| compound | case | functional | remark | E_t − E_v (+1/0), Si [eV] |
|---|---|---|---|---|
| interstitial H near the interface of SiO2 on Si(001) (model 2) | 0.1 Å into the Si from interface 2, bonded to 2 Si at charge +1, bonded to 1 Si at charge -1 | TASK | one site in one model; includes a wider rearrangement of the stack; the same calculation in HSE06 missed its lab check | 0.59 |